SiHF<sub>2</sub>* dissociation into SiF<sub>2</sub>* and H* on the Si-terminated C49-TiSi<sub>2</sub>(021) surface (a < c < b) / rev-vdW-DF2 (remark: not checked against measurements) / reaction energy at infinite separation of the adsorbed species -0.23 eV
an isolated pair of neutral O and Cs atoms, lowest electronic state found, head-on collision, by centre-of-mass energy / scalar-relativistic CCSD(T) (remark: not checked against measurements) / r<sub>min</sub> at 1 eV 1.596 Å / r<sub>min</sub> at 3 eV 1.509 Å / r<sub>min</sub> at 10 eV 1.349 Å / r<sub>min</sub> at 30 eV 1.163 Å / r<sub>min</sub> at 100 eV 0.935 Å / r<sub>min</sub> at 300 eV 0.704 Å
monoclinic P21/c Hf<sub>0.5</sub>Zr<sub>0.5</sub>O<sub>2</sub>, Hf<sub>16</sub>Zr<sub>16</sub>O<sub>64</sub> SQS supercell, one configuration, matched to the polar phase's (011) plane at +1% biaxial strain, own lowest-energy orientation / r²SCAN (remark: not checked against measurements) / short lattice constant of the pseudocubic cell 5.020 Å / b<sub>pc</sub> (a<sub>pc</sub> ≤ b<sub>pc</sub> ≤ c<sub>pc</sub>) 5.243 Å / longest pseudocubic lattice constant 5.319 Å
amorphous indium gallium zinc oxide with an atomic ratio of In:Ga:Zn = 3:1:1, In atom (bonded to 5 O; to 6 O without the defect; 3.09 Å from the defect) at interstitial H (charge +1; as a hydroxyl; nearest metals Ga at 2.4 Å, Zn at 2.7 Å, Zn at 2.8 Å, Zn at 2.9 Å and Ga at 3.0 Å) / LAK on r²SCAN geometries (remark: such values missed their lab check, which had only other elements; a learned potential made the glass) / quadrupole coupling constant C_Q of ¹¹⁵In -413 MHz
cyclic adsorbate cyclo[C(CH<sub>2</sub>CH<sub>3</sub>)CH<sub>2</sub>CH<sub>2</sub>CHCH] on a Mo(110) slab / rev-vdW-DF2 (remark: this method missed its lab check) / E<sub>form</sub> using CH<sub>4</sub> gas and H<sub>2</sub> gas as references 4.36 eV
Al(110) surface carrying 4.4 adsorbed iodine atoms per nm², with no termination before adsorption, reaction HI(g) → I(surface) + 1/2 H2(g), 0.90 nm^2 surface supercell / r²SCAN+rVV10 (remark: this method missed its lab check) / mean energy change of the reaction on going from zero to this coverage -1.70 eV
amorphous In-Ga-Zn oxide (In:Ga:Zn = 2:1:3), O atom (bonded to 2 In and 2 Zn at 1.95 to 2.35 Å), defect-free, quenched sample 2 / r²SCAN with semicore states (remark: such values missed their lab check; a learned potential made the glass) / electric quadrupole coupling constant C_Q of the O-17 nucleus 2.57 MHz
4H-silicon carbide, B<sub>C</sub>-B<sub>C</sub>, 4H polytype, charge -1, spin 1/2, on the quasi-cubic site of C and the quasi-cubic site of C, about Cs symmetry, nucleus: B with 4 Si at 1.92 to 1.96 Å, part of the defect and with the most spin, mean of 2 alike / HSE06 (remark: in a test radical the isotropic part was over 25% off the all-electron value) / isotropic component of the boron-11 hyperfine interaction 21.8 MHz / b(¹¹B) (A∥ = a + 2b) 16.8 MHz